crystal	space group	method	result
Ta2Se	P4/nmm	DFT (r2SCAN)	ωp,mid/ωp,max (principal values) 1; solar absorptivity of a planar surface 45 %; visible light transmittance of a film 10 nm thick 31 %; plasmonic quality factor −ε1/ε2 at 633 nm 0.10; reflectance at 633 nm 53 %; polarization contrast in reflectance at 633 nm 7 points
Sc5Re2C7	Cmmm	DFT (r2SCAN)	ωp,mid/ωp,max (principal values) 0.81; solar absorptivity of a planar surface 54 %; visible light transmittance of a film 10 nm thick 29 %; plasmonic quality factor −ε1/ε2 at 633 nm 0.00; reflectance at 633 nm 44 %; polarization contrast in reflectance at 633 nm 9 points
HoCoSn	Pnma	DFT (r2SCAN)	ωp,mid/ωp,max (principal values) 0.96; solar absorptivity of a planar surface 52 %; visible light transmittance of a film 10 nm thick 31 %; plasmonic quality factor −ε1/ε2 at 250 nm 0.124; reflectance at 250 nm 43 %; polarization contrast in reflectance at 250 nm 8 points
Y4Ni3Al16	P4/mmm	DFT (r2SCAN)	ωp,mid/ωp,max (principal values) 1; solar absorptivity of a planar surface 42 %; visible light transmittance of a film 10 nm thick 16 %; plasmonic quality factor −ε1/ε2 at 633 nm 0.00; reflectance at 633 nm 55 %; polarization contrast in reflectance at 633 nm 0 points
Sc2BiO	P4/nmm	DFT (r2SCAN)	ωp,mid/ωp,max (principal values) 1; solar absorptivity of a planar surface 60 %; visible light transmittance of a film 10 nm thick 27 %; plasmonic quality factor −ε1/ε2 at 633 nm 0.00; reflectance at 633 nm 41 %; polarization contrast in reflectance at 633 nm 6 points
BiFeO	P2/c	r2SCAN+rVV10	ωp,mid/ωp,max (principal values) 0.68; solar absorptivity of a planar surface 26 %; visible light transmittance of a film 10 nm thick 32 %; plasmonic quality factor −ε1/ε2 at 633 nm 0.71; reflectance at 633 nm 75 %; polarization contrast in reflectance at 633 nm 36 points
Hf2TiN	P63/mmc	DFT (r2SCAN)	ωp,mid/ωp,max (principal values) 1; solar absorptivity of a planar surface 49 %; visible light transmittance of a film 10 nm thick 27 %; plasmonic quality factor −ε1/ε2 at 633 nm 0.00; reflectance at 633 nm 48 %; polarization contrast in reflectance at 633 nm 7 points
Pd13Te3	Fd-3m	DFT (r2SCAN)	ωp,mid/ωp,max (principal values) 1; solar absorptivity of a planar surface 38 %; visible light transmittance of a film 10 nm thick 32 %; plasmonic quality factor −ε1/ε2 at 800 nm 0.54; reflectance at 800 nm 65 %; polarization contrast in reflectance at 800 nm 0 points
D019 MoRh3	P63/mmc	DFT (r2SCAN)	ωp,mid/ωp,max (principal values) 0.98; solar absorptivity of a planar surface 32 %; visible light transmittance of a film 200 nm thick 0.00 %; plasmonic quality factor −ε1/ε2 at 555 nm 0.01; reflectance at 555 nm 68 %; polarization contrast in reflectance at 555 nm 8 points
Nb3AlC2	P6_3/mmc	DFT (r2SCAN)	ωp,mid/ωp,max (principal values) 1; solar absorptivity of a planar surface 44 %; visible light transmittance of a film 10 nm thick 17 %; plasmonic quality factor −ε1/ε2 at 633 nm 0.00; reflectance at 633 nm 62 %; polarization contrast in reflectance at 633 nm 9 points
HfCoGa2	I4mm	DFT (r2SCAN)	ωp,mid/ωp,max (principal values) 1; solar absorptivity of a planar surface 48 %; visible light transmittance of a film 10 nm thick 20 %; plasmonic quality factor −ε1/ε2 at 633 nm 0.00; reflectance at 633 nm 51 %; polarization contrast in reflectance at 633 nm 1 points
Ta5W2	R-3m	DFT (r2SCAN)	ωp,mid/ωp,max (principal values) 1; solar absorptivity of a planar surface 35 %; visible light transmittance of a film 10 nm thick 26 %; plasmonic quality factor −ε1/ε2 at 633 nm 0.00; reflectance at 633 nm 49 %; polarization contrast in reflectance at 633 nm 2 points
SrLaBi	I4/mmm	r2SCAN+rVV10	ωp,mid/ωp,max (principal values) 1; solar absorptivity of a planar surface 58 %; visible light transmittance of a film 10 nm thick 39 %; plasmonic quality factor −ε1/ε2 at 633 nm 0.00; reflectance at 633 nm 34 %; polarization contrast in reflectance at 633 nm 11 points
Hf5Sn3O	P6_3/mcm	DFT (r2SCAN)	ωp,mid/ωp,max (principal values) 0.60; solar absorptivity of a planar surface 49 %; visible light transmittance of a film 10 nm thick 23 %; plasmonic quality factor −ε1/ε2 at 633 nm 0.00; reflectance at 633 nm 49 %; polarization contrast in reflectance at 633 nm 4 points
ZrCoSi	Pnma	DFT (r2SCAN)	ωp,mid/ωp,max (principal values) 0.93; solar absorptivity of a planar surface 48 %; visible light transmittance of a film 10 nm thick 22.7 %; plasmonic quality factor −ε1/ε2 at 555 nm 0.00; reflectance at 555 nm 50 %; polarization contrast in reflectance at 555 nm 5 points
Nb8V	I4/mmm	DFT (r2SCAN)	ωp,mid/ωp,max (principal values) 0.84; solar absorptivity of a planar surface 31 %; visible light transmittance of a film 10 nm thick 20 %; plasmonic quality factor −ε1/ε2 at 633 nm 0.20; reflectance at 633 nm 58 %; polarization contrast in reflectance at 633 nm 0 points